Calculated properties

| formula | symmetry | case | theory | result |
|---|---|---|---|---|
| copper cadmium gallium oxide (CuCdGaO3) | P3m1 | at 12 GPa | PET-MAD-S 1.6 (machine-learned potential) | volume 10 Å³/atom |
| TaNb3CB3 | R3m | - | GGA-PBE | density 8.745 g/cm³; mean distance to the nearest neighbour 2.281 Å; lattice constant a 3.228 Å; lattice constant c 31.83 Å; mean distance from the B site to its 6 nearest neighbours 2.295 Å |
| V3Co | Pm-3n | on the lattice of V3Rh | optB86b-vdW | largest spin moment on one atom 0.000 μB |
| 1T-niobium(IV) sulfide | - | - | PBE+D3(BJ) | volume 18 Å³/atom |